{"compound": "KNaSb2O6", "space_group": "R3", "method": "MACE-MPA-0 (machine-learned potential)", "enthalpy of formation [eV atom⁻¹]": -1.78}
{"compound": "L12 MnNi3", "space_group": "Pm-3m", "system": "(111) surface, 6.2 Å film", "method": "RPBE", "calculated bandgap [eV]": 0.00, "measured": "bulk MnNi3 (ordered fcc, Pm-3m): band gap = 0 eV (metallic, no gap)"}
{"compound": "ordered Mo0.875W0.125", "space_group": "Im-3m", "system": "Au replacing W, 1 in 4", "method": "PBEsol", "ΔE_sub [eV]": 1.30}
{"compound": "Co3Se4 (001)", "space_group": "C2/m", "system": "15.8 Å film", "method": "LDA", "DOS within ~0.2 eV of EF [states/eV per atom]": 0.947, "degree of spin polarisation around EF [%]": -2.85, "max. atomic spin moment ms [μB]": 0.253}
{"compound": "2H-Au (0001)", "system": "7.3 Å film", "method": "r2SCAN", "remark": "doubtful", "DOS within ~0.2 eV of EF [states/eV per atom]": 0.291}
{"compound": "ordered Sc0.6Al0.4N (100)", "space_group": "C2/m", "system": "13.2 Å film", "method": "MACE-MPA-0 (machine-learned potential)", "surface energy per unit area [J/m²]": 2.43}
{"compound": "TaTe4 (110)", "space_group": "P4/mcc", "system": "18.4 Å film", "method": "PBEsol", "mean nearest-neighbour distance [Å]": 2.838, "film thickness (nucleus to nucleus) [Å]": 17.69, "min. internuclear distance [Å]": 2.792}
{"compound": "Cl4Cs2Hg", "space_group": "P2_1", "method": "PBEsol", "remark": "doubtful", "harmonic average of the effective mass of holes over crystal directions [m₀]": 1.380}